Within r2SCAN+rVV10, neutral Ta on the Cu site ($\mathrm{Ta_{Cu}}$) in TaAu$_{2}$Cu (P4/mmm) (32-atom host supercell) is found to have a DOS within ~0.4 eV of E$_{F}$ of 0.566 states/eV per atom.
Within DFT-PBEsol, a (110)-cut slab of MgRuGa (with a thickness of about 14 Å) is found to have an E$_{vac}$ − E$_{F}$ of 4.25 eV.
The (11-20) surface of PtPdAgB (R3m) (4.6 Å film) was studied in DFT-PBEsol, where its DOS within ~0.2 eV of E$_{F}$ equals 0.405 states/eV per atom.
BaZn$_{2}$ (Imma) was studied in HISS, where its calculated E$_{gap}$ equals 0.00 eV.
Within r2SCAN-L, a substitutional Cd impurity at the Sb site ($\mathrm{Cd_{Sb}}$) in Pt$_{5}$SnSb (P4/mmm) (1-in-4 replacement) is found to have a DOS within ~0.4 eV of E$_{F}$ of 0.298 states/eV per atom.
Within rVV10, neutral interstitial H ($\mathrm{H_{i}}$) in HfSeTe (C2/m) (36-atom host supercell) is found to have a DOS within ~0.4 eV of E$_{F}$ of 0.238 states/eV per atom.
A substitutional Si impurity at the B site ($\mathrm{Si_{B}}$) (5-fold site) in CsB$_{3}$H$_{8}$ (Cmcm) (1-in-18 replacement) was studied in DFT (LDA), where its net magnetic moment of the simulation cell (spin only) equals 1 μ_B and its maximum atom-resolved spin moment equals 0.154 μ_B.
In experiments on bulk TiO2 (anatase, I41/amd), the band gap is 3.2 eV (bulk). Within DFT-r2SCAN, the (110) surface plane of anatase (TiO$_{2}$) (d$_{slab}$ = 6.7 Å) is found to have a calculated E$_{gap}$ of 2.59 eV.
a Cd$_{2}$HgSSe$_{2}$(100) slab (I$\bar{4}$m2) (d$_{slab}$ = 8.5 Å) was studied in DFT-r2SCAN, where its specific surface energy equals 0.31 J m-2.
a Fe$_{8}$Al$_{2}$Si(100) slab (C2/m) (d$_{slab}$ = 15.0 Å) was studied in N12, where its E$_{vac}$ − E$_{F}$ equals 3.91 eV.
Neutral Ge on the Si site ($\mathrm{Ge_{Si}}$) (site 1 of 4) in Ge$_{2}$Si (Cm) (72-atom host supercell) was studied in DFT (LDA), where its calculated energy of the lowest unoccupied state relative to the highest occupied state equals 0.186 eV.
a Hf$_{3}$Co$_{2}$NiSi$_{3}$(11$\bar{2}$0) slab (P3m1) (d$_{slab}$ = 3.9 Å) was studied in DFT-PBEsol, where its specific surface energy equals 1.88 J m-2.
Within DFT-PBEsol, a ScAgSe$_{2}$(100) slab (P2$_{1}$2$_{1}$2$_{1}$) (d$_{slab}$ = 4.0 Å) is found to have a specific surface energy of 0.27 J m-2.
Within DFT-HSE06, a SrBe$_{2}$P$_{2}$(101) slab (I4/mmm) (d$_{slab}$ = 10.5 Å) is found to have a calculated minimum direct band gap of 1.595 eV.
Within vdW-DF-C09, a two-dimensional crystal of Cr$_{2}$PdTe$_{6}$ (P$\bar{3}$1m) (1L) (remark: doubtful: it includes the strain energy of another functional's geometry) is found to have a formation energy per atom of 0.00 eV atom⁻¹.
LuB$_{2}$C$_{2}$ (P4/mbm) was studied in DFT-PBEsol, where its formation energy per atom equals -0.44 eV atom⁻¹.